DFT results

When the reaction acac* + CH3OH* → Hacac* + CH3O* on Rh(111) (Hacac: acetylacetone (enol), acac: acetylacetonate) is calculated with harmonic transition-state theory on rev-vdW-DF2 (remark: this method missed its lab check on barriers; a lower minimum lies just before the saddle), the log10 of the forward rate constant in s⁻¹ at 200 °C, per site at unit coverages is 9.6, the log10 of the forward rate constant in s⁻¹ at 300 °C, per site at unit coverages is 9.9 and the log10 of the forward rate constant in s⁻¹ at 400 °C, per site at unit coverages is 10.1.
We ran DFT-PBEsol on F solutes at the coherent Σ3 (112) twin, tilt axis [1-10], in bcc Mo (with 1.37 solute atoms per square nanometre) (remark: the same calculation in r2SCAN missed its lab check) and found that its strongest-binding-site segregation energy, relative to the most stable site in bulk Mo (negative if bound) is -0.82 eV.
We ran r2SCAN+rVV10 on Br_S point defect in suspended monolayer GaS (remark: a lower bound, as the guest's own compounds aren't counted; not checked against measurements) and found that its E^f[D^0] at the Ga-rich limit, with solid Br as the Br reservoir is 0.35 eV and its E^f[D^0] at the S-rich limit, with solid Br as the Br reservoir is 1.82 eV.
We ran RPBE on an ordered alloy with Y on 1 of 4 Al sites in AlN (P63mc) (wurtzite structure, neutral Al3YN4 cell of symmetry P3m1, Y fills whole (0001) planes, in tension along [0001], other stresses relaxed) and found that its Cauchy stress at 13.8% tensile strain is 26.1 GPa, its Cauchy stress at 15% tensile strain is 25.8 GPa, its Cauchy stress at 15.6% tensile strain is 25.4 GPa, its Cauchy stress at 16.2% tensile strain is 24.7 GPa and its Cauchy stress at 17.5% tensile strain is 15.7 GPa.
When an O vacancy near the interface of amorphous Al2O3 on amorphous SiO2 (5.2 Å into the amorphous Al2O3 from interface 1, at a site bonded to 4 Al) is calculated with DFT-HSE06 (remark: one site in one model; a metastable level; the glass itself may hold the carrier; this method missed its lab check; includes rebonding), the vertical charge transition level above the VBM of amorphous Al2O3 (charge -1 → 0) is 3.38 eV, the relaxation energy after the vertical transition from charge -1 to 0 is 1.95 eV and the total mass-weighted displacement, 0/-1 is 8.7 amu^½ Å.
When aluminum atoms randomly occupying tantalum lattice sites in TaN (tantalum nitride) (Fm-3m) (c = 5.8/100 per lattice site, or 12% relative to Ta sites only, static ions, directional average) is calculated with PBEsol + Kubo-Greenwood (remark: not checked against measurements; may be somewhat high, as the method gives the perfect crystal a resistivity too; the perfect host distorts too; part may come from the host's own distortion), the residual (zero-temperature) resistivity is 74.9 μΩ-cm and the residual resistivity per unit defect concentration is 13 μΩ cm per % of sites.
When the Be + Cd system (two neutral atoms in free space) (energy: CM frame, scattering: classical, potential: repulsive part, state: lowest found) is calculated with scalar-relativistic LDA (remark: not checked against measurements), the momentum-transfer cross section at 100 eV is 2.35 Å², the momentum-transfer cross section at 300 eV is 1.29 Å², the momentum-transfer cross section at 1000 eV is 0.564 Å² and the momentum-transfer cross section at 3000 eV is 0.237 Å².
When W(NtBu)2(NMe2)2 adsorbed on amorphous HfO2 with 6.7 OH per nm² (undissociated, 0.42 molecules/nm²) is calculated with r2SCAN+rVV10 (remark: one small patch, and a learned potential made the glass; at best metastable, as a reacted form is lower in r2SCAN+rVV10), the substrate deformation energy E_def,sub is 0.65 eV, the adsorbate contribution to the deformation energy is 1.29 eV, the adsorbate-surface interaction energy relative to the deformed fragments is -3.56 eV and the nonlocal dispersion contribution to the adsorption energy is -1.13 eV.